DFT results

[hybrid DFT (HSE06)] intermetallic Zr2ZnIn (I4/mmm): theoretical band gap = 0.0 eV